First-principles data

Q: What does r2SCAN+rVV10//rev-vdW-DF2 give for Ru(EtCp)2 adsorbed on Ru(10-15) (remark: the same calculation in rev-vdW-DF2 missed its lab check)?
A: The adsorption energy (negative if bound) is -3.64 eV and the formation energy (against Ru(s), CH4(g) and H2(g)) is 12.21 eV.

Q: What does r2SCAN meta-GGA give for a Ga atom (bonded to 4 O; 3.45 Å from the defect) at an O vacancy holding one H (charge +1; as H on metal; the missing O was bonded to 1 In, 1 Ga and 2 Zn; nearest metals Ga at 1.8 Å, Zn at 1.9 Å, In at 2.4 Å, Zn at 2.6 Å and Ga at 3.6 Å) in amorphous mixed oxide of indium, gallium and zinc in the atomic proportions 1:3:2 (remark: not checked against measurements; a learned potential made the glass; without the cell's charged background, about 0.2 eV higher per unit of positive charge; with the core hole its sign may differ)?
A: The initial-state Ga 1s binding-energy shift (relative to its element's mean in the defect-free film) is 0.13 eV and the initial-state Ga 1s binding-energy shift (relative to the same atom without the defect) is -0.07 eV.